Calculated properties

Calculations on Li2OsVO6 (R3) with r2SCAN+U yield an atomic volume of 9.5 Å^3/atom.

Calculations on Cd2 Pd6 Pt1 Tl1 (No. 65) (non-spin-polarized) with r2SCAN yield an atomic volume of 16.4 Å^3/atom.